Calculated properties

* L12 Al3Sc(111) / about 5 Å of melt-quenched TaN / L12 Al3Sc(111) junction, the lowest in energy of 3 small samples, listed from the bottom up, close-packed rows parallel, the two leads aligned: RPBE (remark: the same calculation in r2SCAN missed its lab check; a learned potential made the glass; the film has reacted with the leads; the parted faces rebuild) relaxed work of separation (at the weakest rigid cut) 1.95 J/m²
* Si-doped monoclinic HfO₂ (P21/c) with 6.25% of cation sites substituted, clamped to the polar phase's (001) plane at 0% biaxial strain, in its own lowest orientation, one quasi-random Hf30Si2O64 cell: HSE06 on r2SCAN+rVV10 geometries (remark: not checked against measurements) energy relative to the polar Pca21 film -37.3 meV per formula unit
* SiHCl* → SiH* + Cl* on the Si-terminated tetragonal MoSi₂(112) surface: harmonic transition-state theory on r2SCAN+rVV10//rev-vdW-DF2 (remark: the same calculation in rev-vdW-DF2 missed its lab check on barriers; the surface itself rearranges) log10 of the backward rate constant in s⁻¹ (300 °C, per site at unit coverages) 5.9
* wurtzite GaN (space group P63mc), As on N's site, charge +1, 1 unpaired electron, no free-carrier scattering, averaged over directions: r2SCAN + T-matrix and Boltzmann transport (remark: this method missed its lab check on dopants that give free carriers; the defect's scattering is probably a little low; leaves out scattering by the defect's spin or reorientation; rough, as its electronic state depends on the k-points; sensitive to a small gap between the defect's levels) lattice thermal conductivity at 300 K (1e17 defects/cm³) 240 W/(m K), lattice thermal conductivity at 300 K (1e18 defects/cm³) 233 W/(m K), lattice thermal conductivity at 300 K (1e19 defects/cm³) 188 W/(m K), lattice thermal conductivity at 300 K (1e20 defects/cm³) 89.1 W/(m K)
* diamond cubic elemental silicon, O interstitial complexed with the N interstitial, charge 0, spin 1/2, about Cs symmetry, nucleus: N with 3 Si at 1.72 to 1.75 Å, part of the defect, 1.72 Å from the atom with the most spin: hybrid DFT (HSE06) (remark: this charge is never the stable one) net p spin on the atom (in its PAW sphere) 0.006 electrons
* layered hexagonal (held flat) GaN with Lu on 16.7% of the cation sites, clamped to the wurtzite phase's (0001) plane at -3% biaxial strain, one quasi-random Ga40Lu8N48 cell: r2SCAN+rVV10 (remark: not checked against measurements) lattice constant a 3.167 Å, lattice constant c 5.822 Å
* H-precovered In₀.₅Ga₀.₅P(001)-(2×2), reaction site excepted, reaction CH3* → CH3(g) (desorption of a radical) at a surface P atom, one H on each dimer, a neighbouring P bears H, 1.28 nm² cell: HSE06-D3(BJ)//r2SCAN+rVV10 (remark: not checked against measurements; one random arrangement of the alloy) desorption energy 3.27 eV
* isolated neutral Cu–Bi atom pair, lowest electronic state found, relative to the separate atoms: scalar-relativistic CCSD(T) (remark: not checked against measurements; lacks spin-orbit coupling, which matters here) interaction energy (1.1 Å apart) 126.5 eV, interaction energy (1.2 Å apart) 79.30 eV, interaction energy (1.3 Å apart) 50.17 eV, interaction energy (1.4 Å apart) 31.53 eV, interaction energy (1.5 Å apart) 19.53 eV, interaction energy (1.6 Å apart) 11.78 eV
* elementary step CpAl(N(CH₃)₂)2* → CpAl(N(CH₃)₂)* + N(CH₃)₂* over CoAl(110) with mixed Al/Co termination: optB88-vdW//rev-vdW-DF2 (remark: the same calculation in rev-vdW-DF2 missed its lab check; the program warned about an electronic state) activation barrier from the adsorbed reactant 0.71 eV
* one Pd atom on free-standing pristine graphene, at 6% biaxial tension, where it lands, in a periodic sheet of 72 atoms: r2SCAN+rVV10 work function (on the atom's side) 4.38 eV
* Y₂Al (space group Pnma), r2SCAN structure, axes b < a < c: HSE06 + Boltzmann transport with a constant mean free path (remark: not checked against measurements) transverse orbital magnetoresistance Δρ/ρ (averaged over three axes, with field times mean free path at 100 T nm) 1.5 %, transverse orbital magnetoresistance Δρ/ρ (averaged over three axes, with field times mean free path at 1000 T nm) 42 %, longitudinal orbital magnetoresistance Δρ/ρ (averaged over three axes, with field times mean free path at 100 T nm) 0.53 %, longitudinal orbital magnetoresistance Δρ/ρ (averaged over three axes, with field times mean free path at 1000 T nm) 8.3 %
* aqueous conversion of [Pb(NH2OH)(OH)(H2O)4]⁺ (distorted pentagonal pyramidal, singlet, ligand bound by 1 amine N, protonated at O on N) to [Pb(NH2OH)(OH)(H2O)2]⁺ (seesaw, singlet, ligand bound by 1 amine N, protonated at O on N), balanced by liquid water; ligand, in any protonation state: hydroxylamine: ωB97M-V/SMD//B3LYP-D4 with no outer waters (remark: not checked against measurements) standard Gibbs energy change at 25 °C -24.3 kJ/mol
* amorphous phase of In-Ga-Zn-O with 1:3:6 cation stoichiometry, O atom (bonded to 1 Ga and 3 Zn; 2.88 Å from the defect) at an O vacancy holding one H (charge +1; as H on metal; the missing O was bonded to 1 Ga and 3 Zn; nearest metals Zn at 1.8 Å, Zn at 1.9 Å, Zn at 2.3 Å, Ga at 2.8 Å and Zn at 3.3 Å): LAK on r2SCAN geometries (remark: such values missed their lab check; a learned potential made the glass) quadrupole coupling C_Q of ¹⁷O 2.98 MHz
* the aqueous cleavage of the Si-O bond of Si(OH)3-OSi(OH)3 (a cluster model of SiO2) by water (helped by H3PO4), 3 further explicit waters, etchant at 1 mol/L, associative path: r2SCAN-D4/SMD//B3LYP-D4 (remark: this method missed its lab check; in ωB97M-V/SMD it lies below a neighboring minimum, so is no barrier from that side) Gibbs energy of the second transition state relative to the separated reactants (H transfer, 25 °C) 68.5 kJ/mol
* rutile TiO2 with 1 Sn for Ti in 8 formula units, (110) film at -2% biaxial strain, space group C2/m, the ideal rutile cell's axes a ≤ b, single domain at 0 K and fixed strain: r2SCAN+rVV10 with PBEsol's Born charges and ε∞ (remark: this method missed its lab check; undoped rutile TiO2 comes out much too soft) lowest principal static permittivity 60.0, middle principal static permittivity 64.2, highest principal static permittivity 93.7
* alpha-aluminum(III) oxide (space group R3̄c), O vacancy complexed with C replacing O, charge +1, spin 1/2, about C1 symmetry, nucleus: Al with 5 O at 1.84 to 2.06 Å and 1 C at 2.08 Å, 2.08 Å from the atom with the most spin: r2SCAN on HSE06 geometries quadrupole coupling eQVzz/h of ²⁷Al -6.04 MHz, net spin on the atom (in its Voronoi cell) 0.041 electrons
* ordered Hf₀.₅Zr₀.₅O₂ (space group Pc), Au replacing Hf, an ordered alloy, in its lowest form at each charge: hybrid DFT (HSE06) (remark: not checked against measurements) change in formation energy at a hydrostatic volume change of -1.5% (charge -1, Fermi level at the valence band top) 17 meV, change in formation energy at a hydrostatic volume change of +1.5% (charge -1, Fermi level at the valence band top) -20 meV, change in formation energy at -2% biaxial strain in the (001) plane (charge -1, Fermi level at the valence band top) -170 meV, change in formation energy at +2% biaxial strain in the (001) plane (charge -1, Fermi level at the valence band top) 110 meV, change in formation energy at -1% strain under uniaxial stress along [100] (charge -1, Fermi level at the valence band top) -4 meV, change in formation energy at +1% strain under uniaxial stress along [100] (charge -1, Fermi level at the valence band top) 0 meV
* Al₀.₆₇Sc₀.₃₃N in the flat-layer P6_3/mmc-type hexagonal structure (planarity imposed), 8.33% of cation sites occupied by Ga, clamped to the wurtzite phase's (0001) plane at -3% biaxial strain, one quasi-random Al28Sc16Ga4N48 cell: HSE06 on r2SCAN+rVV10 geometries (remark: this method missed its lab check) computed band gap (counting any defect levels) 2.88 eV
* a-Si₂N₂O, reaction Si-O + HF → Si-F + H-O of one molecule with one Si-O bond, at one 1.64 Å bond picked as typical, with the attacked Si bonded to 1 O and 3 N, and the leaving O to 2 Si at an angle of 122° to the bond: r2SCAN on r2SCAN+rVV10 geometries (remark: not checked against measurements; a learned potential made the glass) energy of the molecule beside the bond before it reacts (relative to the free gas and the empty glass) 0.13 eV
* low-density amorphous InGaZnO₄ (5.24 g/cm³), Zn atom (bonded to 4 O; to 5 O without the defect; 2.45 Å from the defect) at an O vacancy (charge +2; the missing O was bonded to 1 In, 1 Ga and 2 Zn; nearest metals In at 2.3 Å, Zn at 2.4 Å, Zn at 2.5 Å, Ga at 2.8 Å and Zn at 3.4 Å): DFT (r2SCAN) (remark: not checked against measurements; a learned potential made the glass; without the cell's charged background, about 0.2 eV higher per unit of positive charge; with the core hole its sign may differ) initial-state Zn 1s binding-energy shift (relative to its element's mean in the defect-free film) 0.61 eV, initial-state Zn 1s binding-energy shift (relative to the same atom without the defect) 0.39 eV
* clean tungsten (110) surface, tetrakis(dimethylamido)hafnium adsorbed on a full inhibitor layer of bis(dimethylamino)dimethylsilane (bound by SiMe2(NMe2)2 → SiC4H12N* + C2H6N*; 1.3 per nm²), 1.48 nm² cell: transition-state theory on rev-vdW-DF2//r2SCAN+rVV10 (remark: not checked against measurements; with estimated vibrations) log10 of the rate constant of molecular desorption in s⁻¹ (150 °C) 12.8
* substrate-free ultrathin film of anatase-type TiO₂ (parent space group I41/amd, (112) orientation, 6 cation layers), with 3 H2O taken up on each face per 29 Å² cell: LDA on r2SCAN+rVV10 geometries (remark: not checked against measurements; these methods wrongly put other TiO2 phases below rutile) energy relative to the bulk rutile (P42/mnm) phase and free H2O at 0 K -372.1 meV per cation, energy of the crystal that it was cut from relative to the bulk rutile (P42/mnm) phase -35.8 meV per cation
* columbium (Nb) (space group Im3̄m), O bound to a monovacancy, vacancies in equilibrium, under 1 bar each of H2O and H2, if no compound forms: r2SCAN+rVV10 on rescaled r2SCAN geometries (remark: not checked against measurements; beyond the dilute limit, so only a formal value) log10 of the solubility in O atoms per host atom (100 °C) -1.8, log10 of the solubility in O atoms per host atom (400 °C) -1.5, log10 of the solubility in O atoms per host atom (800 °C) -1.3
* ordinary Si–Si bond in the vicinity of the Si(001)/Si₄O₅N₂ interface, 0.1 Å into the amorphous Si4O5N2 from interface 2, total charge 0, reaction: Si-Si + HF → Si-F + H-Si: hybrid DFT (HSE06) (remark: one path at one site in one model; not checked against measurements) energy of the transition state relative to the neutral site alone and HF in the gas 1.89 eV, energy of the final state relative to the neutral site alone and HF in the gas 0.77 eV
* Mo(110), with half a layer of O in threefold hollows (2×1), Hf atom (bonded to 3 N and 5 C, and to 2 O of the surface) of intact adsorbed HfCp(NMe2)3, coverage 0.89 per nm²: r2SCAN on r2SCAN+rVV10 geometries (remark: at best metastable, as a reacted form is lower) Bader charge of Hf (ground state) 2.38 e, Bader charge of Hf (with the core hole, counting its charge) 2.29 e, adsorbate's gain of Bader electrons with the core hole (which overstates the charge transfer) 0.70
* a free-standing (100) film of 6 cation layers cut from antipolar orthorhombic (Pbca) HfO2, indexed on a 10.0 × 5.2 × 5.0 Å cell, with 2 HCl taken up on each face per 26 Å² cell: r2SCAN+rVV10 (remark: not checked against measurements) change from the bulk in the spacing between cation layers 1 and 2 (counted from the surface, mean of both faces) -0.6 %, change from the bulk in the spacing between cation layers 2 and 3 (counted from the surface, mean of both faces) -0.1 %, change from the bulk in the spacing between cation layers 3 and 4 (counted from the surface, mean of both faces) 0.0 %
* amorphous In-Zn oxide (In:Zn = 1:5), Zn atom (bonded to 4 O; 3.53 Å from the defect) at interstitial H (charge +1; as a hydroxyl; nearest metals Zn at 2.5 Å, Zn at 2.5 Å, Zn at 2.6 Å, Zn at 2.7 Å and Zn at 2.8 Å): DFT (r2SCAN) (remark: not checked against measurements; a learned potential made the glass; includes a lasting rearrangement of the glass; without the cell's charged background, about 0.2 eV higher per unit of positive charge; with the core hole its sign may differ) initial-state Zn 1s binding-energy shift (relative to its element's mean in the defect-free film) 0.69 eV, initial-state Zn 1s binding-energy shift (relative to the same atom without the defect) 0.09 eV
* SiO₂(101) (α-cristobalite, 4.9 single silanols/nm²), band of the bend of CH bonded to two C and Ru (mixed with the Si-O stretch of OH bonded to Ru and Si; the 5th highest in wavenumber of 5 such; 7 modes per cell) at the reacting site after the step O-H* + RuCp2 → O-Ru(C5H5)* + CpH, 1.6 nm² cell: DFT (PBEsol) (remark: not checked against measurements; the product may have lower forms) infrared intensity (per cell, field normal to the surface) 94 km/mol
* wurtzite AlN with Ca on 16.7% of the cation sites and Si on 16.7% of the cation sites, (0001) film at +1% biaxial strain, one quasi-random Al32Ca8Si8N48 cell, single domain: DFT (PBEsol) (remark: not checked against measurements) elastic constant C11 281 GPa, elastic constant C12 115 GPa, elastic constant C13 99 GPa, elastic constant C33 260 GPa, elastic constant C44 89 GPa
* polar orthorhombic HfO₂ (space group 29) with cation-site Nd at 18.8% and compensating O vacancies on 4.69% of the O sublattice, stress-free, one quasi-random Hf26Nd6O61 cell: hybrid DFT (HSE06) (remark: not checked against measurements; the polar phase is strongly distorted; 4f levels left out) computed band gap (counting any defect levels) 5.19 eV
* single-layer MoS₂ with an amorphous HfO₂ overlayer, O atom (bonded to 2 Hf at 1.97 to 1.98 Å with an angle of 133°; 2.2 Å into the amorphous HfO2 from the interface) in a stack: r2SCAN ΔSCF on HSE06+D3(BJ) geometries (remark: atoms' shifts narrowly missed their lab check; one small model of the interface) core-level O 1s binding-energy shift (relative to the mean line inside the amorphous HfO2) -0.86 eV
* the reaction NH2* → NH* + H* on Si-terminated TaSi2(10-12): rev-vdW-DF2 (remark: this method missed its lab check; the surface itself rearranges) activation barrier from the adsorbed reactant 1.28 eV